hybrid DFT (HSE06) gives antisite B on the N sublattice (B<sub>N</sub>) in cubic BN (charge -1, spin 1/2, about C3v symmetry, nucleus: N with 4 B at 1.55 to 1.57 Å, 2.64 Å from the atom with the most spin, mean of 3 alike) a principal ¹⁴N hyperfine value (smallest in size) of 3.13 MHz, a principal ¹⁴N hyperfine value (middle in size) of 3.14 MHz, a principal ¹⁴N hyperfine value (largest in size) of 8.58 MHz and a core-polarization part of the isotropic ¹⁴N hyperfine coupling of -1.26 MHz.
hybrid DFT (HSE06) predicts that the Li-Ti pair (Li<sub>Al</sub>–Ti<sub>Al</sub>) in w-AlN (charge 0, spin 1/2, about Cs symmetry, nucleus: N with 4 Al at 1.89 to 1.90 Å, 2.89 Å from the atom with the most spin) has a principal ¹⁴N hyperfine value (smallest in size) of 1.06 MHz, a principal ¹⁴N hyperfine value (middle in size) of 1.11 MHz, a principal ¹⁴N hyperfine value (largest in size) of 8.62 MHz and a core-polarization part of the isotropic ¹⁴N hyperfine coupling of -2.33 MHz.
hybrid DFT (HSE06) gives the As-Mn pair (As<sub>N</sub>–Mn<sub>Ga</sub>) in wurtzite GaN (charge 0, spin 2, about C3v symmetry, nucleus: N with 3 Ga at 1.92 to 1.93 Å and 1 Mn at 1.99 Å, 1.99 Å from the atom with the most spin, mean of 3 alike) a principal ¹⁴N hyperfine value (smallest in size) of 0.37 MHz, a principal ¹⁴N hyperfine value (middle in size) of -0.54 MHz, a principal ¹⁴N hyperfine value (largest in size) of 0.79 MHz and a core-polarization part of the isotropic ¹⁴N hyperfine coupling of -0.17 MHz.